SOGGA predicts that a neutral carbon monovacancy in CSc4Se3 [Cmmm, no. 65] (32-atom cell) has a density of states within about 0.4 eV of the Fermi level of 0.421 states/eV per atom.